Computed values

DFT (r2SCAN) gives the (100) surface of SrCuO2(O2) (P-1) (ending in O over O, O and Sr) a filled surface states above valence top of 0.20 eV and a tensile surface stress averaged over directions of 0.1 N/m.

r2SCAN+rVV10 gives CdC12N2H10Br2(0 1 -1) surface (P-1) (top layer H, then Br) a filled surface states above valence top of 0.29 eV and a tensile surface stress averaged over directions of -0.1 N/m.

r2SCAN+U predicts that WTaO5(1 1 -1) surface (C2/c) (top layer half a plane of W, then O) has a filled surface states above valence top of 0.57 eV and a tensile surface stress averaged over directions of -0.4 N/m.

r2SCAN+U gives rhombohedral FeLaO3(10-14) surface (R-3c) (top layer O, then LaFeO) a filled surface states above valence top of 0.14 eV and a tensile surface stress averaged over directions of 1.4 N/m.

DFT (r2SCAN) gives the (10-10) surface of CsK2Sc(PO4)2 (P-3m1) (ending in K (out of KPO) over O, PO (out of KPO) and 2 O) a filled surface states above valence top of 0.43 eV and a tensile surface stress averaged over directions of 0.9 N/m.

r2SCAN+rVV10 gives the (010) surface of SrLaAgTe3 (Cmcm) (ending in Sr over 2 Te) a filled surface states above valence top of 0.15 eV and a tensile surface stress averaged over directions of -0.5 N/m.

DFT (r2SCAN) gives the (10-1) surface of Cu2O(SO4) (C2/m) (ending in O over O and Cu) a filled surface states above valence top of 0.15 eV and a tensile surface stress averaged over directions of 0.5 N/m.

DFT (r2SCAN) predicts that WNbBa2N5(0 1 0) surface (Cmc2_1) (top layer half a plane of N, then N and W) has a filled surface states above valence top of 0.17 eV, an empty surface states below conduction bottom of 0.16 eV and a tensile surface stress averaged over directions of 0.4 N/m.